Calculated properties

Calculations on Au3CuNbAs3 (space group No. 187) with r2SCAN+rVV10 yield a theoretical density of 11.15 g cm⁻³, a formation energy with respect to competing phases of 250 meV/atom, an E_coh of 3.95 eV per atom and a Fermi-level density of states of 0.38 per eV per atom. Calculations on LaMgNiN3 (space group Cm) with r2SCAN yield an enthalpy of formation of -0.55 eV per atom. Calculations on YGeO3 (space group No. 14) with r2SCAN yield a net magnetization of 0.00 Bohr magnetons per atom. Calculations on Al3MnN4 (space group No. 8) with r2SCAN yield a theoretical density of 3.85 g cm⁻³, a formation energy with respect to competing phases of 112 meV/atom and an E_coh of 5.40 eV per atom. With r2SCAN, we obtain for Ti3MgO6 (space group No. 146) an elastic shear modulus of 79 GPa and a tensile modulus of 209 GPa. Calculations on CaMgCu4 (space group F-43m) with revTPSS yield a theoretical band gap of 0.00 eV. Calculations on CuCsF2 (space group No. 205) with r2SCAN+U yield a net magnetization of 0.00 Bohr magnetons per atom. Calculations on IrPb2O4 (space group No. 135) with r2SCAN yield a theoretical band gap of 0.00 eV. Calculations on Mg3(BO3)(CO3)(OH) (space group No. 4) with HSE06 yield a net magnetization of 0.00 Bohr magnetons per atom. With r2SCAN+rVV10, we obtain for WNi2O5 (space group No. 2) a theoretical band gap of 1.16 eV. Calculations on MoInO3 (space group No. 148) with r2SCAN+U yield an enthalpy of formation of -1.91 eV per atom. With BEEF-vdW, we obtain for tetragonal FeS an enthalpy of formation of -0.44 eV per atom. As measured, FeS (Fe-rich pyrrhotite) has a formation enthalpy of -23.9 kcal/mol, or -0.518 eV/atom. With r2SCAN+U, we obtain for Fe4Bi6O15 (space group No. 1) a net magnetization of 0.00 Bohr magnetons per atom. With r2SCAN, we obtain for Ti2Ba2Te5 (space group No. 139) a net magnetization of 0.00 Bohr magnetons per atom. Calculations on ZnCd2MgTe4 (space group No. 121) with HSE06 yield an enthalpy of formation of -0.70 eV per atom. Calculations on Ru3O8 (space group No. 65) with r2SCAN yield a theoretical density of 5.68 g cm⁻³, a formation energy with respect to competing phases of 59 meV/atom, an E_coh of 4.71 eV per atom and a Fermi-level density of states of 0.42 per eV per atom.